DFT results

1. LiPtSb [F-43m]: GGA-PBEsol net magnetization 0.00 Bohr magnetons per atom